According to GGA-PBEsol, CuAu-I AlGaAs₂ (at 4 GPa) has a volume of 21.7 Å3/atom.
According to MACE-MPA-0 (machine-learned potential), Nb₃Ta₂TiC₃ (R3, No. 146) (remark: doubtful: the cell is unstable against strain in DFT) has a Voigt–Reuss–Hill shear modulus of 93.51 GPa, a Hill-averaged Young's modulus of 247.4 GPa, a c11 of 410.1 GPa, a c12 of 149.6 GPa, a c13 of 141.3 GPa and a c33 of 411.8 GPa.
At the GGA-PBEsol level, BaMgTe2 (R3m) shows a lowest Γ-point phonon frequency excluding acoustic modes (imaginary reported as negative) of 74.43 cm⁻¹, an average high-frequency dielectric constant of 7.793, a mean long-wavelength refractive index of 2.792 and an optical anisotropy Δn (ne − no) of 0.199.
At the HSE06 hybrid DFT level, Ga₅P₄Sb (Imm2, No. 44) shows a calculated lowest direct band-gap energy E_dir of 1.419 eV.